Simulation summary

Calculations on hexagonal palladium aluminum germanide Pd₆Al₂Ge (No. 189) with r²SCAN yield a calculated E_gap of 0.0 eV.